Relaxed structures from a DFT study of a Si dangling bond (backed by two Si and one O) near the interface of HfSiO4 on Si(001)

They can include metastable forms and reference structures, such as a clean host or a free molecule. Learned potentials proposed many of the starting structures, and made any amorphous part.

A reaction's end (H5Hf19O88SSi123, net moment 1 μB), relaxed in r2SCAN:
236
Lattice="10.8885 0 0 0 10.8885 0 -1.2979 0.0441 32.6726" pbc="T T T"
O 9.295 1.445 0.145
O 3.609 6.847 0.068
O 1.324 3.93 0.162
Si 4.834 5.804 0.445
Si 0.312 5.216 0.502
Si 5.685 10.205 0.475
Si 7.495 8.636 0.639
Si 10.387 0.358 0.699
Si 8.152 2.511 0.653
Si 2.554 7.949 0.72
H 4.89 2.086 0.833
Si 2.305 2.994 1.077
Si 6.566 1.225 1.825
Si 9.377 4.184 1.757
Si 6.485 6.872 1.808
Si 3.875 9.525 1.872
Si 9.232 9.588 1.912
Si 1.061 1.37 2.118
Si 3.915 4.29 2.096
Si 1.137 6.753 2.089
Si 7.935 5.5 3.104
Si 5.26 2.703 3.229
Si 10.593 8.195 3.249
Si 7.918 0.025 3.342
Si 10.618 2.867 3.326
Si 5.159 8.154 3.299
Si 2.53 10.878 3.277
Si 2.511 5.526 3.497
Si 6.629 4.113 4.547
Si 3.851 1.397 4.621
Si 9.225 6.837 4.589
Si 1.119 9.536 4.608
Si 9.273 1.445 4.651
Si 1.107 4.124 4.737
Si 6.529 9.537 4.652
Si 3.87 6.887 4.777
Si -0.231 0.045 5.943
Si 5.184 0.035 5.987
Si 2.48 2.725 6.006
Si 7.925 2.788 5.991
Si 5.257 5.447 5.968
Si 10.597 5.511 5.987
Si 2.455 8.239 6.039
Si 7.897 8.177 5.984
Si 6.554 1.407 7.323
Si 3.859 4.109 7.319
Si 1.082 6.853 7.344
Si 9.284 9.566 7.297
Si 1.111 1.372 7.362
Si 9.275 4.137 7.369
Si 6.566 6.815 7.374
Si 3.823 9.593 7.384
Si 7.916 0.027 8.648
Si 2.473 5.478 8.644
Si 2.462 0.041 8.743
Si -0.252 2.755 8.697
Si 5.203 2.759 8.678
Si 7.919 5.473 8.74
Si -0.266 8.219 8.679
Si 5.182 8.191 8.703
Si 9.243 1.384 10.033
Si 1.136 4.129 10.03
Si 3.796 6.828 10.049
Si 6.571 9.562 10.04
Si 3.855 1.421 10.05
Si 6.534 4.105 10.078
Si 9.28 6.869 10.06
Si 1.088 9.541 10.069
Si -0.297 0.017 11.379
Si 5.211 0.048 11.386
Si 7.872 2.71 11.42
Si 2.518 2.797 11.39
Si -0.227 5.501 11.371
Si 5.16 5.483 11.409
Si 2.443 8.176 11.431
Si 7.909 8.204 11.426
Si 1.124 1.391 12.627
Si 9.269 4.128 12.659
Si 3.852 9.569 12.717
Si 6.51 1.365 12.85
Si 3.849 4.135 12.832
Si 1.089 6.818 12.827
Si 6.513 6.844 12.765
Si 9.251 9.571 12.805
Si -0.211 2.765 13.92
Si 2.458 0.052 13.996
Si 7.871 5.411 14.033
Si 5.183 8.256 14.137
Si 5.168 2.753 14.238
Si 2.484 5.485 14.203
Si -0.304 8.186 14.166
Si 7.868 10.875 14.214
Si 9.339 1.462 15.293
Si 1.067 4.045 15.412
Si 9.101 6.832 15.427
Si 1.168 9.582 15.4
Si 3.677 1.388 15.503
Si 3.87 6.881 15.545
Si 6.618 4.085 15.565
Si 6.532 9.506 15.683
Si -0.11 0.211 16.611
Si -0.493 5.303 16.574
Si 5.637 5.882 16.705
Si 8.366 2.977 16.782
Si 2.745 8.531 16.814
Si 4.901 10.794 16.82
Si 2.025 2.459 16.884
Si 7.328 7.552 16.872
O 9.371 4.207 17.252
O 0.911 1.29 17.403
O 3.853 9.644 17.534
H 9.996 10.343 17.619
O 0.327 6.182 17.669
O 5.349 0.828 18.109
O 8.191 2.05 18.088
H 5.269 5.529 18.099
O 2.074 8.21 18.279
O 2.384 3.005 18.368
O 7.619 7.545 18.493
Hf 0.564 7.177 19.297
O 3.126 0.646 19.609
Si 4.758 1.004 19.597
O -0.346 0.46 19.828
O 9.887 8.568 19.762
Hf 8.806 1.731 19.941
Hf 1.486 2.094 19.939
Hf 3.174 9.416 19.861
O 9.788 5.891 19.994
O -0.147 3.26 20.127
O 4.131 7.736 20.103
O 5.063 2.449 20.226
O 4.294 5.05 20.238
O 7.481 0.39 20.292
O 1.911 6.261 20.328
Hf 8.223 7.295 20.347
O 1.246 9.233 20.32
O 8.293 3.645 20.44
Si -0.256 9.85 20.492
O 5.17 10.537 20.462
Si 9.688 4.392 20.702
Si 3.483 6.372 20.732
Si 4.199 3.619 20.987
O 2.663 3.159 21.077
O 7.564 8.987 21.261
Si 6.589 10.362 21.424
O 7.015 6.226 21.645
O 1.347 0.949 21.876
O 3.135 9.758 22.045
O 9.299 1.662 22.104
O -0.658 9.903 22.055
O 9.931 4.73 22.279
O 3.586 6.562 22.316
O 9.263 7.36 22.346
O 4.864 3.886 22.48
O 6.874 0.564 22.642
O 5.699 9.239 22.599
Si 2.625 0.291 22.699
O 3.798 1.344 22.912
Si 7.979 1.663 23.11
Si 9.628 6.028 23.21
Hf 7.305 7.997 23.176
Hf -0.223 0.397 23.293
Hf 6.521 5.043 23.298
Hf 4.088 8.19 23.309
O 7.291 3.104 23.354
O 5.701 6.958 23.887
O 8.217 5.884 24.042
O 2.019 8.003 23.983
O 1.814 10.9 24.094
Hf 4.549 2.681 24.162
O 0.011 6.165 24.177
O 8.857 0.978 24.341
O 7.789 9.118 24.661
Si 1.317 6.812 24.848
O -0.275 10.007 24.937
O 5.667 1.325 24.994
O 5.597 4.386 25.156
O 2.443 5.676 25.163
O 3.911 9.162 25.182
O 2.997 3.117 25.309
Hf 1.688 9.423 25.696
Hf 8.817 10.301 25.777
Si 2.521 4.407 26.166
O 0.953 7.656 26.185
Si 5.874 1.101 26.555
Si 4.483 9.265 26.699
O 7.393 0.643 26.912
O 9.77 1.158 26.917
O 1.05 4.31 26.875
O 4.994 10.747 27.031
O 5.623 8.182 27.096
Hf 5.685 4.425 27.177
O 1.122 10.559 27.232
O 5.618 2.496 27.302
O 3.574 4.63 27.414
O 8.948 9.158 27.4
O 3.138 9.107 27.57
O 7.592 4.74 27.722
Si 0.14 0.747 27.782
O 1.087 2.002 28.272
Si 5.766 7.656 28.648
Hf 8.35 1.092 28.659
Hf 0.562 4.109 28.709
O 5.152 6.149 28.664
O 9.536 3.218 28.843
Si 8.441 8.882 28.898
O 3.536 0.84 29.014
Si 8.614 4.61 28.969
O -0.955 5.623 29.045
O 7.353 7.671 29.015
O -0.651 0.318 29.168
Si 2.273 1.689 29.429
O 7.808 10.257 29.464
O 5.214 3.795 29.58
O 1.592 5.712 29.618
O 4.883 8.572 29.63
O 2.355 3.307 29.741
Hf 3.657 5.042 29.685
Hf 3.321 9.779 29.664
O 7.149 2.071 29.797
O -1.112 8.5 29.819
O 1.602 8.763 29.938
O 7.7 4.553 30.318
Si 6.529 3.399 30.445
Hf 0.167 6.995 30.398
O 1.532 0.658 30.47
Hf 0.145 10.074 30.695
O 3.918 5.344 31.599
O 3.821 10.309 31.606
O -0.894 6.026 31.733
H 6.63 8.28 31.943
O 6.132 3.19 31.992
O 0.382 8.418 32.055
O -0.984 10.817 32.063
H 2.639 0.962 32.193
S 2.713 2.296 32.437

A reaction's end (H5Hf19O88SSi123, net moment 1 μB), relaxed in r2SCAN:
236
Lattice="10.8885 0 0 0 10.8885 0 -1.2979 0.0441 32.6726" pbc="T T T"
O 9.261 1.407 0.127
Si 5.037 5.933 0.084
O 3.586 6.712 0.078
O 1.342 3.917 0.16
H 4.802 4.484 0.369
Si 0.331 5.188 0.482
Si 5.677 10.195 0.467
Si 8.126 2.493 0.621
Si 10.38 0.342 0.688
Si 2.587 7.872 0.714
Si 7.484 8.618 0.655
Si 2.359 2.941 1.008
Si 9.372 4.149 1.738
Si 6.496 1.228 1.773
Si 6.455 6.839 1.794
Si 3.873 9.482 1.86
Si 9.223 9.574 1.906
Si 1.054 1.376 2.089
Si 1.13 6.724 2.088
Si 3.741 4.122 2.375
Si 7.906 5.452 3.085
Si 10.577 8.165 3.244
Si 7.882 0.032 3.299
Si 5.242 2.621 3.277
Si 10.602 2.832 3.325
Si 5.145 8.12 3.296
Si 2.496 10.845 3.253
Si 2.432 5.531 3.6
Si 3.82 1.329 4.643
Si 9.245 1.417 4.641
Si 6.604 4.072 4.554
Si 9.192 6.8 4.575
Si 1.101 9.509 4.606
Si 6.519 9.519 4.631
Si 1.042 4.09 4.78
Si 3.856 6.88 4.802
Si 10.634 0.023 5.95
Si 2.456 2.692 6.02
Si 7.907 2.76 6.008
Si 5.241 5.419 5.986
Si 10.538 5.481 6.024
Si 7.875 8.155 5.981
Si 5.161 10.867 6.012
Si 2.437 8.224 6.067
Si 6.529 1.376 7.33
Si 3.836 4.081 7.33
Si 9.263 9.539 7.301
Si 1.087 1.347 7.379
Si 9.234 4.107 7.407
Si 1.056 6.826 7.354
Si 6.547 6.795 7.385
Si 3.803 9.561 7.423
Si -0.272 2.731 8.727
Si 5.184 2.735 8.697
Si 2.451 5.454 8.664
Si -0.285 8.196 8.698
Si 5.166 8.161 8.737
Si 7.896 10.891 8.665
Si 2.442 0.023 8.772
Si 7.889 5.454 8.774
Si 3.838 1.403 10.075
Si 9.222 1.358 10.053
Si 1.119 4.106 10.054
Si 6.508 4.082 10.102
Si 3.776 6.8 10.073
Si 9.263 6.848 10.082
Si 1.068 9.519 10.09
Si 6.556 9.541 10.064
Si 5.197 0.029 11.412
Si 7.856 2.691 11.442
Si 2.506 2.781 11.42
Si -0.241 5.483 11.398
Si 5.14 5.458 11.439
Si -0.313 10.886 11.404
Si 2.427 8.156 11.454
Si 7.897 8.186 11.453
Si 1.11 1.374 12.649
Si 9.254 4.108 12.681
Si 3.836 9.549 12.737
Si 6.499 6.824 12.785
Si 9.24 9.554 12.829
Si 6.497 1.35 12.872
Si 3.835 4.118 12.863
Si 1.077 6.8 12.851
Si -0.222 2.751 13.945
Si 2.446 0.036 14.018
Si 7.86 5.395 14.058
Si 2.473 5.472 14.231
Si -0.312 8.172 14.188
Si 5.172 8.238 14.156
Si 7.86 10.864 14.233
Si 5.161 2.74 14.264
Si 9.328 1.45 15.315
Si 1.056 4.033 15.435
Si 9.094 6.819 15.445
Si 1.158 9.567 15.421
Si 3.669 1.375 15.518
Si 6.609 4.073 15.593
Si 3.863 6.867 15.57
Si 6.526 9.493 15.691
Si -0.119 0.198 16.631
Si -0.494 5.301 16.599
Si 5.633 5.875 16.73
Si 8.364 2.972 16.806
Si 2.744 8.525 16.832
Si 4.902 10.783 16.827
Si 2.02 2.447 16.899
Si 7.324 7.549 16.884
O 9.366 4.205 17.271
O 0.908 1.278 17.404
O 3.857 9.635 17.535
H 9.988 10.334 17.642
O 0.335 6.186 17.677
O 5.364 0.816 18.106
O 8.198 2.041 18.104
H 5.272 5.527 18.125
O 2.074 8.212 18.293
O 2.385 2.997 18.376
O 7.626 7.559 18.496
Hf 0.573 7.181 19.315
O 3.142 0.648 19.605
Si 4.775 1.004 19.594
O -0.321 0.468 19.839
O 9.904 8.584 19.764
Hf 3.187 9.424 19.891
Hf 8.828 1.735 19.96
Hf 1.5 2.095 19.967
O 9.801 5.901 19.994
O -0.124 3.273 20.135
O 4.146 7.741 20.094
O 5.078 2.46 20.198
O 4.303 5.057 20.218
O 7.495 0.402 20.297
O 1.925 6.27 20.341
O 1.26 9.232 20.338
O 8.313 3.652 20.441
Hf 8.237 7.314 20.354
Si -0.238 9.858 20.508
O 5.188 10.548 20.471
Si 9.706 4.403 20.706
Si 3.501 6.379 20.733
Si 4.222 3.628 20.969
O 2.689 3.165 21.085
O 7.589 9.007 21.268
Si 6.609 10.377 21.438
O 7.032 6.245 21.623
O 1.38 0.953 21.883
O 3.155 9.759 22.047
O 9.331 1.668 22.107
O -0.637 9.915 22.069
O 9.952 4.746 22.281
O 3.624 6.564 22.314
O 9.287 7.376 22.332
O 4.904 3.889 22.451
O 6.908 0.584 22.648
O 5.726 9.261 22.605
Si 2.655 0.293 22.711
O 3.846 1.329 22.903
Si 8.015 1.681 23.12
Si 9.65 6.049 23.206
Hf 7.339 8.021 23.189
Hf -0.192 0.405 23.315
O 7.344 3.135 23.326
Hf 6.553 5.056 23.268
Hf 4.121 8.198 23.315
O 5.734 6.979 23.884
O 8.235 5.916 24.031
O 2.058 8.01 23.989
Hf 4.595 2.688 24.131
O 1.841 10.913 24.103
O 0.024 6.198 24.176
O 8.895 1.01 24.356
O 7.837 9.151 24.656
Si 1.342 6.822 24.846
O -0.246 10.024 24.949
O 5.779 1.398 24.97
O 5.633 4.414 25.098
O 2.442 5.657 25.129
O 3.941 9.216 25.145
O 3.033 3.105 25.263
Hf 1.726 9.432 25.724
Hf 8.854 10.326 25.801
Si 2.544 4.386 26.125
O 0.991 7.658 26.19
Si 5.92 1.163 26.54
Si 4.513 9.361 26.661
O 7.407 0.635 26.935
O 1.096 4.259 26.868
O 9.805 1.166 26.962
O 5.716 8.345 27.034
O 4.935 10.875 26.962
Hf 5.77 4.486 27.108
O 5.687 2.561 27.281
O 3.625 4.636 27.338
O 1.128 10.557 27.255
O 8.997 9.177 27.409
O 3.164 9.143 27.515
O 7.671 4.75 27.68
Si 0.174 0.753 27.842
O 1.138 1.987 28.355
O 5.208 6.207 28.428
Si 5.809 7.72 28.554
Hf 8.37 1.098 28.684
Hf 0.613 4.078 28.712
O 9.571 3.212 28.854
Si 8.664 4.613 28.95
Si 8.472 8.888 28.899
O -0.904 5.618 29.028
O 7.382 7.679 28.971
O 3.627 0.868 29.085
O -0.64 0.323 29.212
Si 2.355 1.7 29.524
Hf 3.704 5.138 29.499
O 4.902 8.6 29.536
O 7.83 10.256 29.474
O 5.249 3.884 29.555
O 1.625 5.711 29.561
O 2.426 3.344 29.746
Hf 3.322 9.789 29.675
O 7.15 2.101 29.784
O -1.097 8.482 29.827
O 1.607 8.698 29.919
O 7.736 4.58 30.288
O 1.607 0.516 30.405
Si 6.549 3.445 30.418
Hf 0.207 6.976 30.372
Hf 0.167 10.031 30.701
O 4.167 6.003 31.183
O 3.853 10.2 31.595
O -0.865 6.015 31.725
O 6.152 3.238 31.968
H 6.613 8.248 31.962
O 0.422 8.384 32.064
O -0.962 10.794 32.072
S 2.66 2.121 32.526
H 2.193 0.869 32.561

A reaction's end (H5Hf19O88SSi123, net moment 1 μB), relaxed in r2SCAN:
236
Lattice="10.8885 0 0 0 10.8885 0 -1.2979 0.0441 32.6726" pbc="T T T"
O 9.364 1.41 0.098
O 3.683 6.84 0.099
S 3.947 1.901 0.156
O 1.357 3.99 0.169
Si 4.889 5.791 0.478
Si 5.766 10.29 0.451
Si 8.184 2.43 0.64
Si 0.233 5.151 0.604
Si 10.471 0.357 0.719
Si 2.581 7.921 0.657
Si 7.539 8.669 0.652
Si 2.363 3.067 1.1
Si 9.345 4.114 1.814
Si 6.538 6.888 1.808
Si 3.89 9.559 1.774
Si 6.588 1.231 1.859
Si 9.275 9.612 1.936
Si 1.096 1.439 2.135
Si 3.952 4.33 2.139
Si 1.142 6.77 2.064
Si 7.944 5.499 3.132
Si 2.559 0.006 3.243
Si 5.294 2.723 3.229
Si 5.164 8.185 3.254
Si 10.625 8.208 3.262
Si 7.954 0.046 3.359
Si 10.621 2.85 3.382
Si 2.537 5.579 3.505
Si 3.877 1.406 4.607
Si 6.637 4.122 4.576
Si 9.254 6.839 4.595
Si 6.545 9.549 4.636
Si 1.157 9.559 4.604
Si 9.286 1.442 4.702
Si 1.13 4.152 4.735
Si 3.893 6.937 4.778
Si -0.2 0.049 5.965
Si 5.206 0.047 5.986
Si 2.502 2.737 5.997
Si 7.939 2.804 6.022
Si 5.268 5.474 5.974
Si 10.621 5.524 6.004
Si 7.907 8.182 5.978
Si 2.48 8.269 6.055
Si 6.566 1.417 7.336
Si 3.871 4.125 7.319
Si 9.298 9.568 7.299
Si 1.137 1.39 7.37
Si 9.295 4.152 7.387
Si 6.582 6.829 7.382
Si 1.105 6.873 7.352
Si 3.846 9.618 7.399
Si 7.932 0.035 8.652
Si -0.232 2.765 8.708
Si 5.213 2.775 8.683
Si 2.487 5.49 8.651
Si -0.254 8.227 8.687
Si 5.2 8.206 8.711
Si 2.482 0.062 8.755
Si 7.934 5.488 8.75
Si 9.258 1.392 10.037
Si 1.151 4.141 10.039
Si 6.588 9.574 10.049
Si 3.871 1.438 10.062
Si 6.548 4.116 10.084
Si 3.812 6.839 10.053
Si 9.294 6.88 10.071
Si 1.102 9.554 10.072
Si -0.284 0.025 11.383
Si 5.227 0.058 11.39
Si 7.885 2.717 11.421
Si 2.53 2.809 11.397
Si -0.215 5.51 11.377
Si 5.173 5.492 11.413
Si 2.455 8.185 11.431
Si 7.923 8.213 11.433
Si 1.135 1.399 12.629
Si 9.279 4.135 12.661
Si 3.863 9.578 12.715
Si 3.861 4.144 12.835
Si 1.101 6.828 12.83
Si 6.524 6.853 12.768
Si 9.263 9.581 12.81
Si 6.524 1.373 12.854
Si -0.203 2.769 13.916
Si 2.467 0.057 13.991
Si 7.88 5.417 14.029
Si 5.192 8.264 14.132
Si 5.177 2.757 14.236
Si 2.492 5.492 14.2
Si -0.294 8.194 14.168
Si 7.879 10.882 14.217
Si 9.351 1.469 15.295
Si 1.074 4.048 15.406
Si 9.109 6.835 15.424
Si 1.178 9.594 15.4
Si 3.684 1.39 15.5
Si 3.879 6.886 15.538
Si 6.626 4.09 15.559
Si 6.539 9.51 15.681
Si -0.097 0.221 16.615
Si -0.49 5.3 16.565
Si 5.642 5.885 16.698
Si 8.367 2.983 16.773
Si 2.751 8.529 16.8
Si 4.905 10.795 16.816
Si 2.036 2.467 16.875
Si 7.331 7.554 16.857
O 9.376 4.207 17.253
O 0.92 1.301 17.425
O 3.855 9.642 17.538
H 10.007 10.346 17.616
O 0.33 6.173 17.667
O 5.348 0.829 18.108
O 8.178 2.059 18.082
H 5.276 5.535 18.093
O 2.08 8.199 18.269
O 2.399 3.015 18.36
O 7.617 7.543 18.484
Hf 0.564 7.173 19.286
O 3.12 0.638 19.602
Si 4.751 0.997 19.592
O -0.364 0.455 19.819
O 9.881 8.556 19.758
Hf 3.172 9.403 19.828
Hf 8.793 1.732 19.927
Hf 1.475 2.081 19.897
O 9.783 5.883 19.988
O -0.165 3.245 20.107
O 4.127 7.724 20.099
O 5.052 2.436 20.236
O 4.284 5.034 20.244
O 7.474 0.386 20.292
O 1.903 6.257 20.328
Hf 8.217 7.284 20.328
O 1.241 9.237 20.298
O 8.28 3.644 20.447
O 5.165 10.523 20.45
Si -0.263 9.845 20.476
Si 9.683 4.383 20.691
Si 3.476 6.361 20.726
Si 4.174 3.601 20.99
O 2.638 3.144 21.059
O 7.559 8.974 21.249
Si 6.582 10.347 21.408
O 6.995 6.214 21.635
O 1.335 0.939 21.855
O 3.132 9.746 22.028
O -0.667 9.897 22.042
O 9.275 1.666 22.099
O 9.938 4.715 22.269
O 3.584 6.554 22.312
O 9.243 7.344 22.343
O 4.83 3.865 22.489
O 6.859 0.532 22.645
O 5.693 9.216 22.581
Si 2.617 0.281 22.669
O 3.788 1.338 22.89
Si 7.953 1.648 23.099
Si 9.611 6.007 23.199
Hf 7.295 7.978 23.159
Hf -0.227 0.398 23.269
Hf 6.48 5.038 23.272
Hf 4.081 8.188 23.29
O 7.203 3.05 23.384
O 5.691 6.937 23.881
O 8.198 5.838 24.022
O 2.027 8 23.981
O 1.808 10.886 24.064
Hf 4.562 2.625 24.174
O -0.009 6.171 24.17
O 8.842 0.98 24.331
O 7.776 9.097 24.651
Si 1.296 6.818 24.84
O -0.284 10.011 24.918
O 5.53 1.167 25.063
O 5.565 4.352 25.151
O 2.417 5.678 25.152
O 3.945 9.192 25.173
O 2.991 3.12 25.297
Hf 1.714 9.422 25.668
Hf 8.806 10.305 25.731
Si 2.487 4.405 26.146
O 0.929 7.674 26.167
Si 5.812 1.024 26.622
Si 4.484 9.186 26.705
O 1.004 4.326 26.85
O 7.372 0.647 26.923
O 9.764 1.151 26.901
O 5.627 8.08 27.038
Hf 5.613 4.364 27.149
O 1.242 10.701 27.102
O 5.024 10.637 27.231
O 5.491 2.439 27.303
O 3.512 4.64 27.42
O 8.988 9.166 27.355
O 3.136 9.031 27.558
Si 0.173 0.758 27.717
O 7.537 4.608 27.665
O 1.046 2.056 28.263
Hf 8.38 1.047 28.644
O 5.204 6.061 28.642
Si 5.839 7.561 28.586
Hf 0.494 4.134 28.677
O 9.489 3.137 28.846
Si 8.485 8.841 28.835
Si 8.507 4.484 28.939
O 7.44 7.592 28.907
O -1.099 5.54 29.037
O -0.57 0.226 29.091
O 3.443 0.983 29.097
Si 2.183 1.827 29.458
O 7.872 10.197 29.465
O 5.084 3.721 29.623
O 5.022 8.48 29.604
Hf 3.649 9.915 29.635
O 7.065 1.997 29.699
Hf 3.632 5.072 29.701
O 1.443 5.747 29.673
O 2.274 3.42 29.772
O -1.056 8.442 29.753
O 1.876 9.29 30.036
O 7.587 4.46 30.274
Si 6.435 3.291 30.42
Hf -0.123 6.779 30.494
O 1.261 1.054 30.609
Hf 0.155 10.001 30.653
H 1.715 1.289 31.51
O 4.118 10.446 31.52
O 3.921 5.311 31.611
O -1.226 5.926 31.807
O 0.429 8.226 31.895
O 6.114 3.062 31.977
H 6.699 8.302 31.966
O -0.856 10.72 32.136
H 3.405 2.911 32.268

A reaction's end (H5Hf19O88SSi123, net moment 1 μB), relaxed in r2SCAN:
236
Lattice="10.8885 0 0 0 10.8885 0 -1.2979 0.0441 32.6726" pbc="T T T"
O 9.262 1.433 0.142
O 1.307 3.886 0.09
O 3.582 6.806 0.066
Si 0.296 5.156 0.438
Si 4.825 5.788 0.425
Si 5.705 10.22 0.404
H 2.964 10.568 0.447
Si 8.112 2.496 0.631
Si 7.499 8.643 0.61
Si 10.374 0.354 0.681
Si 2.498 7.882 0.694
Si 2.399 2.936 0.879
Si 3.665 9.722 1.558
Si 9.351 4.168 1.722
Si 6.497 1.228 1.769
Si 6.472 6.888 1.768
Si 9.223 9.585 1.897
Si 1.09 1.406 2.036
Si 3.883 4.25 2.033
Si 1.093 6.691 2.062
Si 7.908 5.494 3.078
Si 5.223 2.692 3.174
Si 10.578 8.171 3.224
Si 7.89 0.05 3.286
Si 10.62 2.855 3.275
Si 5.159 8.179 3.256
Si 2.478 10.882 3.266
Si 2.509 5.497 3.458
Si 6.592 4.097 4.507
Si 3.825 1.395 4.59
Si 9.264 1.443 4.603
Si 9.199 6.827 4.563
Si 1.093 9.522 4.588
Si 6.513 9.561 4.608
Si 1.092 4.114 4.701
Si 3.85 6.904 4.713
Si 10.63 0.042 5.927
Si 5.236 5.453 5.935
Si 5.163 0.039 5.969
Si 2.457 2.719 5.992
Si 7.911 2.785 5.96
Si 10.582 5.502 5.969
Si 2.442 8.231 6.021
Si 7.868 8.18 5.958
Si 1.088 1.367 7.347
Si 6.54 1.409 7.301
Si 3.836 4.114 7.295
Si 9.254 4.131 7.349
Si 1.067 6.847 7.326
Si 6.54 6.818 7.349
Si 9.257 9.564 7.28
Si 3.806 9.59 7.367
Si 7.894 0.027 8.644
Si 2.454 5.476 8.643
Si 2.444 0.038 8.736
Si -0.273 2.751 8.693
Si 5.187 2.765 8.664
Si 7.899 5.473 8.726
Si -0.284 8.216 8.668
Si 5.163 8.191 8.699
Si 3.839 1.422 10.039
Si 9.223 1.381 10.03
Si 1.117 4.124 10.026
Si 3.778 6.828 10.046
Si 9.262 6.866 10.049
Si 6.552 9.562 10.038
Si 6.517 4.107 10.069
Si 1.07 9.539 10.063
Si -0.313 0.016 11.381
Si 5.192 0.049 11.386
Si 7.854 2.711 11.42
Si 2.503 2.795 11.391
Si -0.246 5.499 11.371
Si 5.144 5.481 11.41
Si 2.425 8.176 11.433
Si 7.894 8.202 11.425
Si 1.109 1.39 12.63
Si 9.252 4.126 12.661
Si 3.835 9.569 12.718
Si 6.492 1.366 12.849
Si 3.834 4.134 12.834
Si 1.073 6.815 12.827
Si 6.498 6.842 12.766
Si 9.236 9.569 12.805
Si -0.226 2.765 13.927
Si 2.443 0.051 14.004
Si 7.856 5.409 14.041
Si 5.169 8.255 14.141
Si 5.154 2.754 14.244
Si 2.469 5.484 14.208
Si -0.319 8.183 14.168
Si 7.851 10.874 14.213
Si 9.32 1.46 15.293
Si 1.054 4.045 15.42
Si 9.087 6.831 15.432
Si 1.152 9.575 15.402
Si 3.665 1.389 15.507
Si 6.605 4.084 15.575
Si 3.855 6.881 15.551
Si 6.521 9.505 15.684
Si -0.13 0.203 16.608
Si -0.502 5.309 16.584
Si 5.623 5.884 16.712
Si 8.357 2.975 16.794
Si 2.732 8.534 16.824
Si 4.892 10.795 16.823
Si 2.01 2.454 16.891
Si 7.318 7.554 16.882
O 9.36 4.21 17.252
O 0.896 1.282 17.379
O 3.846 9.644 17.522
H 9.977 10.34 17.619
O 0.319 6.192 17.669
O 5.346 0.824 18.108
O 8.195 2.044 18.093
H 5.253 5.531 18.105
O 2.059 8.219 18.283
O 2.367 2.994 18.372
O 7.616 7.549 18.495
Hf 0.56 7.179 19.311
O 3.127 0.646 19.608
Si 4.759 1.003 19.6
O -0.339 0.458 19.834
O 9.887 8.572 19.768
Hf 3.173 9.421 19.896
Hf 8.811 1.726 19.956
Hf 1.491 2.099 19.973
O 9.789 5.892 19.995
O -0.14 3.265 20.136
O 4.132 7.737 20.087
O 5.064 2.453 20.217
O 4.301 5.05 20.232
O 7.478 0.393 20.295
O 1.918 6.261 20.324
O 1.244 9.223 20.337
O 8.296 3.644 20.435
Hf 8.218 7.296 20.361
Si -0.256 9.85 20.506
O 5.172 10.54 20.468
Si 9.688 4.394 20.707
Si 3.491 6.373 20.729
Si 4.213 3.624 20.991
O 2.674 3.17 21.087
O 7.571 8.993 21.267
Si 6.593 10.365 21.437
O 7.017 6.229 21.642
O 1.361 0.95 21.884
O 3.139 9.758 22.05
O 9.306 1.665 22.103
O -0.654 9.91 22.068
O 9.928 4.733 22.283
O 3.6 6.566 22.31
O 9.268 7.364 22.339
O 4.882 3.886 22.477
O 6.889 0.569 22.649
O 5.706 9.246 22.6
Si 2.639 0.295 22.713
O 3.819 1.343 22.899
Si 7.994 1.669 23.121
Si 9.632 6.035 23.211
Hf 7.318 8.008 23.191
Hf -0.208 0.398 23.316
Hf 6.523 5.046 23.31
Hf 4.101 8.191 23.319
O 7.301 3.107 23.36
O 5.711 6.966 23.893
O 8.22 5.901 24.043
O 2.045 7.993 24.002
O 1.827 10.905 24.105
Hf 4.575 2.67 24.167
O 0.013 6.18 24.172
O 8.881 0.998 24.351
O 7.811 9.148 24.651
Si 1.322 6.809 24.86
O -0.261 10.017 24.949
O 5.673 1.298 24.998
O 5.602 4.384 25.144
O 2.421 5.65 25.169
O 3.937 9.197 25.157
O 3.009 3.099 25.288
Hf 1.71 9.421 25.726
Hf 8.837 10.317 25.799
Si 2.514 4.373 26.161
O 0.951 7.655 26.191
Si 5.883 1.092 26.564
Si 4.498 9.263 26.681
O 7.413 0.667 26.913
O 1.049 4.231 26.868
O 9.799 1.133 26.967
O 5.619 8.155 27.05
O 5.027 10.727 27.054
Hf 5.687 4.416 27.178
O 5.594 2.489 27.288
O 1.123 10.537 27.265
O 3.568 4.614 27.4
O 8.933 9.143 27.39
O 3.128 9.105 27.515
O 7.602 4.695 27.703
Si 0.157 0.717 27.86
O 1.095 1.96 28.39
O 5.163 6.116 28.613
Si 5.753 7.632 28.606
Hf 8.356 1.068 28.685
Hf 0.575 4.051 28.711
O 9.535 3.179 28.86
Si 8.422 8.86 28.888
Si 8.62 4.574 28.954
O -0.951 5.586 29.007
O 7.336 7.647 28.987
O 3.581 0.844 29.058
O -0.666 0.272 29.218
O 7.777 10.229 29.452
Si 2.322 1.663 29.554
O 5.212 3.793 29.557
O 1.589 5.681 29.586
O 4.837 8.526 29.565
O 2.388 3.315 29.735
Hf 3.646 5.039 29.656
Hf 3.281 9.765 29.657
O 7.135 2.053 29.8
O -1.136 8.463 29.799
O 1.582 8.659 29.941
O 7.697 4.539 30.299
Hf 0.147 6.954 30.346
O 1.583 0.458 30.408
Si 6.521 3.392 30.424
Hf 0.143 9.999 30.732
O 3.924 10.203 31.53
O 3.923 5.336 31.583
O -0.935 5.979 31.686
H 6.649 8.268 31.926
O 6.112 3.199 31.973
O 0.304 8.318 32.041
O -1.052 10.774 32.035
S 2.688 2.087 32.358
H 3.468 3.183 32.369
